Calculated properties

Crystal & Symmetry & System & Method & Remark & Result \\
\hline
amorphous Ga-Zn oxide (Ga:Zn = 1:2) & - & Ga atom (neighbours O at 1.83, 1.85, 1.87 and 1.92 Å; nearest metal Ga at 3.13 Å; 2.21 Å from the defect) at interstitial H (charge +1; as a hydroxyl; nearest metals Ga at 2.2 Å, Ga at 2.4 Å, Zn at 2.5 Å, Zn at 2.7 Å and Zn at 2.9 Å) & LAK ΔSCF on r²SCAN geometries & not checked against measurements; a learned potential made the glass; without the cell's charged background, about 0.2 eV higher per unit of positive charge & Ga 2p core-level shift (CLS) from the mean Ga binding energy in the pristine film 0.40 eV \\
SiO$_2$/GaN (polar faces) & - & Ga atom (bonded to 3 N at 1.87 to 1.89 Å; 3.2 Å from the defect's centre; 1.1 Å into the GaN from the interface at the Ga face (0001) of GaN) at an O vacancy with added H (charge +1; 0.9 Å into the amorphous SiO2 from the interface at the Ga face (0001) of GaN) in a stack & PBEsol ΔSCF on HSE06 geometries & atoms' shifts narrowly missed their lab check; one small model of the interface & Ga 2p XPS peak shift towards higher binding energy from the mean peak position inside defect-free GaN 1.32 eV; ΔE$_{init}$(Ga 2p) relative to the mean binding energy inside defect-free GaN 1.30 eV; final-state contribution to the Ga 2p binding-energy shift relative to the mean line inside defect-free GaN 0.02 eV \\
β-Ga$_2$O$_3$ & - & Ga-site Ag, charge +2, on the Ga site with 6 O at 1.94 to 2.07 Å, atom: Ga with 4 O at 1.83 to 1.89 Å, 3.4 Å from the defect & HSE06 ΔSCF on r²SCAN geometries & such values missed their lab check, which had only other elements & Ga 2p core-level shift relative to the same site in the perfect crystal 0.79 eV; Ga 2p core-level binding energy shift relative to the average over Ga sites in the perfect crystal 0.84 eV \\
amorphous Ga-Zn oxide (Ga:Zn = 2:1) & - & Ga atom (neighbours O at 1.81, 1.82, 1.84 and 1.86 Å; nearest metal Ga at 3.12 Å), defect-free, quenched sample 8 & LAK ΔSCF on r²SCAN geometries & not checked against measurements; a learned potential made the glass & Ga 2p core-level shift (CLS) from the mean Ga binding energy in the pristine film -0.03 eV \\
amorphous Ga-Zn oxide (Ga:Zn = 1:1) & - & Ga atom (with a share of the trapped electrons; neighbours O at 1.85, 1.96 and 2.06 Å; nearest metal Ga at 2.49 Å; 1.22 Å from the defect) at an O vacancy (charge 0; the missing O was bonded to 2 Ga and 2 Zn; nearest metals Ga at 1.2 Å, Ga at 1.6 Å, Zn at 2.4 Å, Zn at 2.4 Å and Zn at 3.4 Å) & HSE06 ΔSCF on r²SCAN geometries & not checked against measurements; a learned potential made the glass & Ga 2p core-level shift (CLS) from the mean Ga binding energy in the pristine film -0.05 eV \\
wurtzite AlN & P6$_3$mc, no. 186 & defect pair of a N self-interstitial and Al-site Ga, charge +3, atom: Ga with 3 N at 1.86 to 1.87 Å, part of the defect & PBEsol ΔSCF on r²SCAN geometries & such values missed their lab check, which had only other elements & Ga 2p BE shift referenced to the gallium-on-aluminum defect with charge 0 2.22 eV \\
Al2SiO5 on GaN(0001) & - & Ga atom (bonded to 1 H at 1.83 Å and 4 N at 1.96 to 2.02 Å; bonded to the added H; 4.2 Å into the GaN from the interface at the N face (000-1) of GaN) at interstitial H (charge -1; 4.9 Å into the GaN from the interface at the N face (000-1) of GaN) in a stack & PBEsol ΔSCF on HSE06 geometries & atoms' shifts narrowly missed their lab check; one small model of the interface & change in the same atom's Ga 2p binding energy on introducing the defect -0.68 eV; initial-state contribution to the Ga 2p core-level shift relative to the same atom without the defect -0.66 eV; final-state relaxation contribution to the Ga 2p BE shift vs. the same atom with no defect -0.02 eV \\
Al2O3 on cation-terminated In0.5Ga0.5As(001) & - & Ga atom (bonded to 1 O at 1.83 Å and 2 As at 2.45 to 2.47 Å; 3.2 Å from the defect's centre; 0.6 Å into the In0.5Ga0.5As from the interface) at an O vacancy (charge +2; 0.8 Å into the amorphous Al2O3 from the interface) in a stack & PBEsol ΔSCF on HSE06 geometries & atoms' shifts narrowly missed their lab check; one small model of the interface; the alloy is an ordered stand-in; atoms move off their sites & Ga 2p XPS peak shift towards higher binding energy from the mean peak position inside defect-free In$_{0.5}$Ga$_{0.5}$As 0.89 eV; ΔE$_{init}$(Ga 2p) relative to the mean binding energy inside defect-free In$_{0.5}$Ga$_{0.5}$As 0.69 eV; final-state contribution to the Ga 2p binding-energy shift relative to the mean line inside defect-free In$_{0.5}$Ga$_{0.5}$As 0.20 eV \\
amorphous In-Ga oxide (In:Ga = 1:5) & - & Ga atom (with a share of the trapped electrons; neighbours O at 1.86, 1.90 and 1.98 Å; nearest metal Ga at 2.48 Å; 3.52 Å from the defect) at interstitial H (charge -1; as a hydroxyl; nearest metals Ga at 2.4 Å, Ga at 2.5 Å, In at 2.6 Å, Ga at 3.0 Å and Ga at 3.1 Å) & r²SCAN ΔSCF & not checked against measurements; a learned potential made the glass; metals trap two of the electrons, and in HSE06 such forms are almost never as stable as charge +1; without the cell's charged background, about 0.2 eV higher per unit of positive charge & Ga 2p core-level shift (CLS) from the mean Ga binding energy in the pristine film -0.44 eV \\
amorphous In-Ga-Zn-O (In:Ga:Zn = 10:1:1) & - & Ga atom (with a share of the trapped electrons; neighbours O at 1.84, 1.86 and 1.94 Å; nearest metal In at 2.76 Å; 1.69 Å from the defect) at an O vacancy (charge 0; the missing O was bonded to 2 In, 1 Ga and 1 Zn; nearest metals In at 1.4 Å, Ga at 1.7 Å, In at 2.5 Å, Zn at 2.6 Å and In at 3.5 Å) & LAK ΔSCF on r²SCAN geometries & not checked against measurements; a learned potential made the glass & Ga 2p core-level shift (CLS) from the mean Ga binding energy in the pristine film -0.66 eV \\
amorphous Ga-Zn oxide (Ga:Zn = 1:5) & - & Ga atom (with a share of the trapped electrons; neighbours O at 1.85, 1.93 and 1.96 Å; nearest metal Ga at 2.58 Å; 1.58 Å from the defect) at an O vacancy holding one H (charge -1; as H on metal; the missing O was bonded to 2 Ga and 1 Zn; nearest metals Ga at 1.4 Å, Ga at 1.6 Å, Zn at 1.7 Å, Zn at 3.2 Å and Zn at 3.3 Å) & HSE06 ΔSCF on r²SCAN geometries & not checked against measurements; a learned potential made the glass; it may ionize in a larger cell; metals trap two of the electrons, and in HSE06 such forms are almost never as stable as charge +1; without the cell's charged background, about 0.2 eV higher per unit of positive charge & Ga 2p core-level shift (CLS) from the mean Ga binding energy in the pristine film -0.69 eV \\
amorphous In-Ga oxide (In:Ga = 2:1) & - & Ga atom (with a share of the trapped electrons; neighbours O at 1.91, 2.01, 2.09 and 2.29 Å; nearest metal Ga at 2.92 Å; 1.55 Å from the defect) at an O vacancy (charge 0; the missing O was bonded to 2 In and 2 Ga; nearest metals Ga at 1.6 Å, In at 2.1 Å, Ga at 2.2 Å, In at 2.4 Å and Ga at 3.4 Å) & LAK ΔSCF on r²SCAN geometries & not checked against measurements; a learned potential made the glass; the structure isn't a minimum in HSE06 & Ga 2p core-level shift (CLS) from the mean Ga binding energy in the pristine film -0.54 eV \\
amorphous In-Ga-Zn oxide (In:Ga:Zn = 3:2:1) & - & Ga atom (neighbours O at 1.82, 1.82 and 1.86 Å; H at 1.58 Å; nearest metal In at 2.90 Å; 1.58 Å from the defect) at an O vacancy holding two H (charge 0; as two H on metals; the missing O was bonded to 2 In and 1 Ga; nearest metals Ga at 2.0 Å, In at 2.0 Å, In at 2.2 Å, Ga at 3.2 Å and Ga at 3.4 Å) & r²SCAN ΔSCF & not checked against measurements; a learned potential made the glass & Ga 2p core-level shift (CLS) from the mean Ga binding energy in the pristine film -0.04 eV \\
hexagonal GaN & - & defect pair of a vacant Ga site and N-site P, charge -3, atom: Ga with 3 N at 1.97 to 1.98 Å and 1 P at 2.23 Å, 2.2 Å from the defect & PBEsol ΔSCF on r²SCAN geometries & such values missed their lab check, which had only other elements & Ga 2p XPS chemical shift relative to the defect-free host -1.43 eV \\
amorphous In-Ga-Zn-O (In:Ga:Zn = 2:3:1) & - & Ga atom (with a share of the trapped electrons; neighbours O at 1.86, 1.87 and 1.97 Å; nearest metal Ga at 2.39 Å; 2.34 Å from the defect) at interstitial H (charge -1; as a hydroxyl; nearest metals Ga at 2.3 Å, Zn at 2.5 Å, In at 2.6 Å, Ga at 3.1 Å and In at 3.1 Å) & LAK ΔSCF on r²SCAN geometries & not checked against measurements; a learned potential made the glass; metals trap two of the electrons, and in HSE06 such forms are almost never as stable as charge +1; includes a lasting rearrangement of the glass; without the cell's charged background, about 0.2 eV higher per unit of positive charge & Ga 2p core-level shift (CLS) from the mean Ga binding energy in the pristine film -0.49 eV \\
amorphous Ga-Zn-O with Ga:Zn = 5:1 & - & Ga atom (with a share of the trapped electrons; neighbours O at 1.78, 1.96 and 2.01 Å; nearest metal Ga at 2.38 Å; 3.2 Å from the defect) at interstitial H (charge -1; as a hydroxyl; nearest metals Ga at 2.4 Å, Ga at 2.5 Å, Ga at 2.9 Å, Ga at 3.0 Å and Ga at 3.2 Å) & LAK ΔSCF on r²SCAN geometries & not checked against measurements; a learned potential made the glass; metals trap two of the electrons; includes a lasting rearrangement of the glass; without the cell's charged background, about 0.2 eV higher per unit of positive charge & Ga 2p core-level shift (CLS) from the mean Ga binding energy in the pristine film -0.92 eV \\
amorphous In-Ga-O with In:Ga = 3:1 & - & Ga atom (neighbours O at 1.82, 1.88 and 1.94 Å; H at 1.55 Å; nearest metal In at 2.75 Å; 1.55 Å from the defect) at interstitial H (charge -1; as H on metal; nearest metals Ga at 1.6 Å, In at 2.3 Å, In at 3.0 Å, Ga at 3.4 Å and In at 3.5 Å) & HSE06 ΔSCF on r²SCAN geometries & not checked against measurements; a learned potential made the glass; usually not the lowest form at this charge; includes a lasting rearrangement of the glass; without the cell's charged background, about 0.2 eV higher per unit of positive charge & Ga 2p core-level shift (CLS) from the mean Ga binding energy in the pristine film -0.24 eV \\
a-Al$_2$O$_3$/a-InGaZnO$_4$ stack & - & Ga atom (bonded to 1 N at 1.78 Å and 2 O at 1.78 to 1.79 Å; bonded to the added N; 0.8 Å into the amorphous InGaZnO4 from the interface) at an O vacancy with 2 N in place of 2 O beside it (charge 0; 0.6 Å into the amorphous InGaZnO4 from the interface) in a stack & PBEsol ΔSCF on HSE06 geometries & atoms' shifts narrowly missed their lab check; one small model of the interface; includes a wider rearrangement of the stack & change in the same atom's Ga 2p binding energy on introducing the defect 0.83 eV; initial-state contribution to the Ga 2p core-level shift relative to the same atom without the defect 1.18 eV; final-state relaxation contribution to the Ga 2p BE shift vs. the same atom with no defect -0.35 eV \\
Al$_{0.25}$Ga$_{0.75}$N grown pseudomorphically on GaN(0001) & - & Ga atom (bonded to 3 N at 1.86 to 1.87 Å; 2.4 Å from the defect's centre; 4.3 Å into the GaN from the interface at the N face (000-1) of GaN) at an N vacancy (charge +3; 3.6 Å into the GaN from the interface at the N face (000-1) of GaN) in a stack & HSE06 ΔSCF & atoms' shifts narrowly missed their lab check; one small model of the interface; the alloy is an ordered stand-in & Ga 2p XPS peak shift towards higher binding energy from the mean peak position inside defect-free GaN 1.94 eV \\